First-principles data

Q: What does r²SCAN give for Ti5Si (1 0 0) (Cmmm) (slab thickness = 5.9 Å)?
A: The electron work function is 3.9 eV.